Computed values

According to r²SCAN, Zr3GeO (space group Cmcm, no. 63) has a shear modulus G of 83 GPa and an elastic modulus (E) of 212 GPa. At the r²SCAN level, AgAsO3 (space group Fd-3m, no. 227) shows a shear modulus G of 87 GPa and an elastic modulus (E) of 224 GPa. At the r2SCAN+rVV10 level, Ba2PtH4 (space group Pnma, no. 62) shows a shear modulus G of 23 GPa and an elastic modulus (E) of 58 GPa. According to r2SCAN+rVV10, hexagonal yttrium oxysulfide has a shear modulus G of 72 GPa and an elastic modulus (E) of 183 GPa. According to r²SCAN, Ba2CaZn2 (space group I4/mmm, no. 139) has a shear modulus G of 11 GPa and an elastic modulus (E) of 27 GPa. At the r²SCAN level, Mg2AuI5 (space group C2/m, no. 12) shows a shear modulus G of 5 GPa and an elastic modulus (E) of 12 GPa. At the r²SCAN level, Nd2Cu2O5 (space group Pbam, no. 55) shows a shear modulus G of 62 GPa and an elastic modulus (E) of 163 GPa. At the r²SCAN level, Na3Li2Cu5O6F2 (space group P21/m, no. 11) shows a shear modulus G of 29 GPa and an elastic modulus (E) of 73 GPa. At the r²SCAN level, Ag5Ga3Te8 (space group P-4) shows a shear modulus G of 12 GPa and an elastic modulus (E) of 33 GPa. According to r²SCAN, Ba5Hf12N18 (space group P-31m, no. 162) has a shear modulus G of 104 GPa and an elastic modulus (E) of 256 GPa. According to r²SCAN, ScPt2In2 (space group Pmmn, no. 59) has a shear modulus G of 37 GPa and an elastic modulus (E) of 101 GPa. At the r²SCAN level, Hf5BN4 (space group I4/m) shows a shear modulus G of 181 GPa and an elastic modulus (E) of 439 GPa. According to r²SCAN, B2 nickel beryllide has a shear modulus G of 69 GPa and an elastic modulus (E) of 187 GPa. When NiBe (Pm-3m) is measured, the Young's modulus is 186 GPa (B2). According to r²SCAN, ScCoGa5 (space group P4/mmm, no. 123) has a shear modulus G of 60 GPa and an elastic modulus (E) of 151 GPa. At the r²SCAN level, Fe3AlB4 (space group Pmmm) shows a shear modulus G of 133 GPa and an elastic modulus (E) of 325 GPa. According to r²SCAN, CuAl2PN4 (space group I-42m) has a shear modulus G of 121 GPa and an elastic modulus (E) of 306 GPa. At the r²SCAN level, SrCu2ThS4 (space group P2/m, no. 10) shows a shear modulus G of 25 GPa and an elastic modulus (E) of 65 GPa. At the r2SCAN+rVV10 level, Na2AuAs (space group Cmcm, no. 63) shows a shear modulus G of 19 GPa and an elastic modulus (E) of 49 GPa. At the r²SCAN level, Zn23Be2S24 (space group P1, no. 1) shows a shear modulus G of 36 GPa and an elastic modulus (E) of 94 GPa. At the r2SCAN+D4 level, GaSiTe (space group P63mc) shows a shear modulus G of 22 GPa and an elastic modulus (E) of 53 GPa. According to r²SCAN, Mg3InN (space group Pm-3m, no. 221) has a shear modulus G of 51 GPa and an elastic modulus (E) of 125 GPa. At the r²SCAN level, Be3Hf2O7 (space group P-421m, no. 113) shows a shear modulus G of 118 GPa and an elastic modulus (E) of 298 GPa. At the r2SCAN+U level, inverse trirutile Cr2MoO6 shows a shear modulus G of 109 GPa and an elastic modulus (E) of 282 GPa. At the r²SCAN level, BaSi2S5 (space group I-42d, no. 122) shows a shear modulus G of 16 GPa and an elastic modulus (E) of 42 GPa. According to r²SCAN, Ti3SiO (space group Cmcm, no. 63) has a shear modulus G of 101 GPa and an elastic modulus (E) of 256 GPa. According to r²SCAN, UTaC2 (space group P63/mmc) has a shear modulus G of 168 GPa and an elastic modulus (E) of 407 GPa. According to r²SCAN, VFe3B4 (space group P21/m) has a shear modulus G of 189 GPa and an elastic modulus (E) of 453 GPa. According to r²SCAN, RuP2O6 (space group C2/c, no. 15) has a shear modulus G of 47 GPa and an elastic modulus (E) of 119 GPa. According to r²SCAN, Zr4Pt4In3Te (space group P-43m) has a shear modulus G of 38 GPa and an elastic modulus (E) of 103 GPa. At the r²SCAN level, NiPd3AlSi3 (space group R3, no. 146) shows a shear modulus G of 36 GPa and an elastic modulus (E) of 101 GPa. According to r²SCAN, Heusler Co2HfSn (space group Fm-3m) has a shear modulus G of 93 GPa and an elastic modulus (E) of 236 GPa. At the r²SCAN level, LaCuZn (space group Pnma, no. 62) shows a shear modulus G of 15 GPa and an elastic modulus (E) of 43 GPa.